Calculated properties

formula, symmetry, case, method, energy to create one oxygen vacancy on a crystal facet [eV]
AgGaV₂O₇, "P1̄, No. 2", -, r²SCAN+U, 3.22
Mg₄VO₅, "C2/m, No. 12", element: O, r²SCAN+U, 6.19
brunogeierite (Fe₂GeO₄), -, -, r²SCAN+U, 2.93
Mn₂Sn₃O₈, "P6₃mc, No. 186", element: O, r²SCAN+U, 3.13
Sr₂PdO₃, "Immm, No. 71", -, r2SCAN, 3.35
epsilon-Ag2V4O11, C2/m, -, r2SCAN, 2.58
M'-YTaO4, P2/c, -, r2SCAN, 6.43
Ni2V4O9, Cc, -, r²SCAN+U, 3.57
Y₆TeO₁₂, "R3̄, No. 148", -, r2SCAN, 2.89
ScMoO4, P-1, element: O, r2SCAN, 3.68
double perovskite Ba₂NiMoO₆, -, "element: O, face: (1 1 0)", r²SCAN+U, 2.90
AlVO₃, "R3̄, No. 148", -, r²SCAN+U, 5.52
low-temperature V₃O₅, -, -, r²SCAN+U, 3.36
Y6UO12, R-3, -, r2SCAN, 3.59
In2Si2O7, C2/m, -, r2SCAN, 3.07
Sr₈HfTi₇O₂₄, "I4mm, No. 107", element: O, r²SCAN+U, 5.85